First-principles data

With r²SCAN, we obtain for rhombohedral scandium copper silver oxide (Sc4Cu3AgO8) (R-3m) a cell volume per atom of 13 Å³/atom.
Calculations on rhombohedral Pt-Ag compound Pt3Ag2 (10-11) (R-3m) (9.6 Å slab) with r²SCAN yield a specific surface energy of 1.6 J/m^2.
With PET-OMat-S (machine-learned potential), we obtain for TaCr5 (Cmmm) a cell volume per atom of 13 Å³/atom.
With HISS, we obtain for orthorhombic Ag-Cu-Al compound AgCu2Al (001) (Pmmn) (14.0 Å slab) a calculated energy band gap of 0.0 eV.
With PBEsol, we obtain for a neutral missing carbon atom (v_C) (site 1 of 2) in monoclinic hafnium tantalum carbide (HfTa5C6) (C2/m) (supercell of 36 atoms) a density of states N(E) averaged over approximately EF ± 0.4 eV of 0.301 states/eV per atom.
With r²SCAN, we obtain for triclinic Pd-Au compound Pd4Au7 (P-1) a formation energy per atom of -0.1 eV per atom.
With DD-RSH-CAM, we obtain for orthorhombic LiHZnCO4 (Pmn2_1) a calculated widest band gap in the vicinity of the Fermi level of 9.010 eV and a calculated electronic gap between occupied and empty levels of 9.010 eV.
With vdW-DF2, we obtain for a neutral C-on-N antisite (site 3 of 3) in Zr4VC2N3 (Imm2) (30-atom cell, from the pure elements) (remark: doubtful: it includes the strain energy of another functional's geometry) a defect formation energy of 1.6 eV.
Calculations on IrNiCu4Ag (Cm) with r2SCAN+rVV10 (remark: doubtful: it includes the strain energy of another functional's geometry) yield a formation energy per atom of 0.2 eV per atom.
With LDA, we obtain for rhombohedral Ni-Cu-Al compound Ni3Cu3Al2 (R3m) a density of states N(E) averaged over approximately EF ± 0.4 eV of 0.524 states/eV per atom.
Calculations on the (100) surface of CaRuAsF (P4/nmm) (8.1 Å film) with HSE06 yield a calculated energy band gap of 0.0 eV.
Calculations on BaPt2In (P63/mmc) with MACE-MPA-0 (machine-learned potential) yield a cell volume per atom of 26 Å³/atom.
With PBEsol, we obtain for Sn3SiSe8 (C222) a cell volume per atom of 26 Å³/atom.
With PBEsol, we obtain for the (010) surface of MgCdSe2 (Cm) (8.5 Å film) an ionization potential (IP) of 6.1 eV.
With BEEF-vdW, we obtain for tantalum-site tin (Sn_Ta) in cubic KTaO3 (1 in every 8 substituted) (remark: doubtful) a net spin magnetic moment per cell of 0.319 Bohr magnetons and a highest spin moment of any atom of 0.027 Bohr magnetons.
Calculations on the (11-20) face of hexagonal calcium gold arsenide (CaAuAs) (P-6m2) (15.2 Å slab) with rev-vdW-DF2 (remark: doubtful: it includes the strain energy of another functional's geometry) yield a specific surface energy of 0.9 J/m^2.
Calculations on monoclinic Cs2TeO2F4 (C2/m) with PBEsol yield an average electron effective mass of 0.86 m_e.
Calculations on tetragonal cesium silver copper bromide (Cs2AgCuBr6) (I4/mmm) with r²SCAN yield an optical absorption threshold at 10 per micron of 0.242 eV, a reflectance (589 nm) of 15.79 %, an optical constant n at 589 nm of 1.232, an extinction coefficient k at 589 nm of 0.933, an optical constant n at 193 nm of 2.123 and an extinction coefficient k at 193 nm of 0.555.
Calculations on the (010) face of monoclinic mercury zinc sulfide (Hg3ZnS4) (Cm) (4.0 Å slab) with PBEsol yield a calculated direct gap Eg,dir of 1.475 eV.
With optB88-vdW, we obtain for hafnium-site vanadium in trigonal hafnium zirconium tin selenide (HfZr2SnSe8) (P-3m1) (1 in every 4 substituted) a calculated electronic gap between occupied and empty levels of 0.000 eV.
With PBEsol, we obtain for C substituting for N in LiCa2NSe (P4/mmm) (1 in 8) a calculated widest band gap in the vicinity of the Fermi level of 0.264 eV and a calculated electronic gap between occupied and empty levels of 0.000 eV.
Calculations on tetragonal Cs3H2F (I4/mmm) with HSEsol yield a calculated energy band gap of 3.5 eV.
With DD-RSH-CAM, we obtain for a neutral missing oxygen atom (v_O) (next to 6 Zn) in monoclinic magnesium zinc oxide (Mg3Zn4O7) (C2/m) (supercell of 28 atoms) a calculated widest band gap in the vicinity of the Fermi level of 3.645 eV and a calculated electronic gap between occupied and empty levels of 3.645 eV.
With PET-OMAD-S (machine-learned potential), we obtain for In5SnSe6 (Cm) (far pair) an energy of the pair relative to the two isolated defects of 0.761 eV.
With r²SCAN, we obtain for phosphorus-site sulfur (S_P) (next to 3 Pd) in hexagonal lanthanum platinum palladium phosphide (La2PtPdP2) (P-6m2) (1 in every 8 substituted) an energy of substitution of -0.3 eV.
With vdW-DF2, we obtain for neutral antisite zinc on the selenium sublattice (Zn_Se) (next to 4 Zn) in tetragonal Hg2Zn2Se3Te (P-4m2) (supercell size: 32 atoms, reference: pure elements) (remark: doubtful: it includes the strain energy of another functional's geometry) a defect formation energy of 2.8 eV.
With HSE06, we obtain for the (110) surface of TaWMoSi6 (I4mm) (9.1 Å film) (remark: doubtful) a density of states N(E) averaged over approximately EF ± 0.2 eV of 0.366 states/eV per atom.
With r²SCAN, we obtain for neutral antisite aluminum on the arsenic sublattice (Al_As) in trigonal InAlAsSb (P3m1) (supercell of 36 atoms) (remark: doubtful: the moment doesn't fit the electron count, so bands are partly filled on this k-mesh) a net spin magnetic moment per cell of 1.5 Bohr magnetons and a highest spin moment of any atom of 0.198 Bohr magnetons.
Calculations on tetragonal Ti-Ir-Au compound Ti4IrAu (110) (P4/mmm) (4.3 Å slab) with HSEsol yield a vacuum work function of 4.3 eV.
With r²SCAN, we obtain for a neutral missing gallium atom (v_Ga) in cubic Ca-Au-Ga compound Ca2AuGa (Fm-3m) (supercell size: 32 atoms, reference: pure elements) a defect formation energy of 0.5 eV.
Calculations on tetragonal Ru-Rh-Pt compound RuRh4Pt4 (100) (I4/mmm) (8.2 Å slab) with HSE06 (remark: doubtful: it includes the strain energy of another functional's geometry) yield a specific surface energy of 2.3 J/m^2.
Calculations on monoclinic Mg-Pt compound Mg5Pt2 (C2/c) with HSE06 yield a calculated energy band gap of 0.0 eV.